Computed values

* C₁₂H₂₀N₂O₂ in No. 2: r2SCAN+rVV10 mean atoms-in-molecules (AIM) basin volume for C 8.3 Å³, mean atoms-in-molecules (AIM) basin volume for H 6.6 Å³, mean atoms-in-molecules (AIM) basin volume for O 17.4 Å³, mean atoms-in-molecules (AIM) basin volume for N 12.0 Å³